Simulation summary

Sr2RhCu in Amm2 by DFT-r2SCAN -> R at λ = 450 nm 44 %, R at λ = 550 nm 45 %, R at λ = 633 nm 49 %, R at λ = 650 nm 49 %
Mg2MnRh3 in Cmmm by DFT-r2SCAN -> free-carrier plasma frequency 3.18 eV, RMS Fermi velocity 3.43 ×10⁵ m/s, product of electrical resistivity ρ and carrier mean free path λ 18.9 ×10⁻¹⁶ Ω m², minimum plasma frequency 2.92 eV, maximum plasma frequency 3.53 eV, resistivity scaling figure of merit ρλ for the best axis 15.5 ×10⁻¹⁶ Ω m²
AlFePtTi in F-43m by DFT-r2SCAN -> magnitude of the Fe spin magnetic moment with spin-orbit coupling 1.97 Bohr magnetons
AcBeN3Zr in P21/m by r2SCAN shifted to the HSE06 gap -> n_a(589 nm) 2.85, refractive index at 589 nm normal to the ab plane 2.93, n (E ∥ b, λ = 589 nm) 3.18
HgNa2Sb2Sr in Pmc21 by r2SCAN+rVV10 -> E(VB) − E(VB−1) 0.10 eV
MgNiO9P2V in Pnma by r2SCAN+U -> net magnetic moment μ 0.00 μ_B/atom
MnFe3Rh4 in P4/mmm by DFT-r2SCAN -> free-carrier plasma frequency 4.99 eV, RMS Fermi velocity 6.24 ×10⁵ m/s, product of electrical resistivity ρ and carrier mean free path λ 16.3 ×10⁻¹⁶ Ω m², minimum plasma frequency 4.95 eV, maximum plasma frequency 5.06 eV, resistivity scaling figure of merit ρλ for the best axis 14.8 ×10⁻¹⁶ Ω m²
KTb2CuS4 in Cmcm by DFT-r2SCAN -> S 3p-band center vs. VBM (occupied states) -2.93 eV
AsCuO5Zn in Pnnm by r2SCAN + SOC -> spin splitting of the valence band 0.00 meV, valence-band spin-splitting coefficient α 0.00 eV Å, conduction band spin-splitting energy 0.00 meV, conduction band spin splitting parameter α_c 0.00 eV Å
AsMn2Ni9 in P4/mmm by DFT-r2SCAN -> formation energy per atom -0.18 eV/atom
GaNb14V in P4/mmm by DFT-r2SCAN -> mean atoms-in-molecules (AIM) basin volume for Nb 17.8 Å^3, mean atoms-in-molecules (AIM) basin volume for V 13.7 Å^3, mean atoms-in-molecules (AIM) basin volume for Ga 18.7 Å^3
CeRb3Se8Tb3 in R-3m by r2SCAN+rVV10 -> hole effective mass in the ab plane 0.73 m₀, c-axis hole mass m_h,c 9.3 m₀
RaH2SiP4O14 in P-1 by DFT-r2SCAN -> energy above the ground-state hull 0.0 meV per atom, cohesive energy (E_coh) 5.33 eV/atom, mass density 3.81 g/cm³, formation energy with SOC -2.414 eV/atom
Br5Cl2Cs3Sr2 in I4/mmm by r2SCAN+rVV10 -> mean Bader charge on cesium atoms 0.88 e, mean Bader charge on strontium atoms 1.57 e, mean Bader charge on bromine atoms -0.82 e, mean Bader charge on chlorine atoms -0.85 e
Cs2O12PuU3 in R-3m by DFT-r2SCAN -> energy above the ground-state hull 22 meV per atom, cohesive energy (E_coh) 6.22 eV/atom, mass density 6.65 g/cm³, formation energy with SOC -3.215 eV/atom
Mn2FeSn in Imm2 by DFT-r2SCAN -> largest magnetic moment from the spin density integrated over an atomic sphere 3.73 Bohr magnetons
CaNi4P2Sb in P4/mmm by DFT-r2SCAN -> bulk modulus B_0 122 GPa
C5H16CdCl2O9P2 in P-1 by r2SCAN+rVV10 -> elastic tensor component C44 6.7 GPa, elastic tensor component C55 6.1 GPa, elastic tensor component C66 11.3 GPa, elastic tensor component C14 -0.4 GPa, elastic tensor component C15 -0.6 GPa, elastic tensor component C16 2.5 GPa
AsFrH2O4 in Fdd2 by DFT-r2SCAN -> density of states effective mass for electrons 0.45 m₀, effective density of states at the conduction band edge at room temperature 7.5e+18 cm⁻³, energy of the next conduction band above the lowest one 2.30 eV, hole eff. mass 10 m₀, m_h* (DOS) 8.0 m₀, valence band effective density of states N_v at room temperature 5.6e+20 cm⁻³
BaLu2O4 in Fd-3m by DFT-r2SCAN -> bulk modulus B_0 120 GPa
Cu3Mo2O9 in P-1 by DFT-r2SCAN -> elastic tensor component C44 26.3 GPa, elastic tensor component C55 35.2 GPa, elastic tensor component C66 33.7 GPa, elastic tensor component C14 -9.1 GPa, elastic tensor component C15 -14.5 GPa, elastic tensor component C16 -23.6 GPa
Ta2NiS4 in P-3m1 by r2SCAN+rVV10 -> net magnetic moment μ 0.00 μ_B/atom
GaTaZr in P4/nmm by DFT-r2SCAN -> PDOS(E_F) of zirconium 4d orbitals per eV per atom of Zr 1.09, PDOS(E_F) of tantalum 5d orbitals per eV per atom of Ta 0.85, PDOS(E_F) of gallium 4s orbitals per eV per atom of Ga 0.011, PDOS(E_F) of gallium 4p orbitals per eV per atom of Ga 0.24
Zr4MoAl3 in P4/mmm by DFT-r2SCAN -> free-carrier plasma frequency 2.17 eV, RMS Fermi velocity 2.48 ×10⁵ m/s, product of electrical resistivity ρ and carrier mean free path λ 28.7 ×10⁻¹⁶ Ω m², minimum plasma frequency 1.45 eV, maximum plasma frequency 2.45 eV, resistivity scaling figure of merit ρλ for the best axis 22.3 ×10⁻¹⁶ Ω m²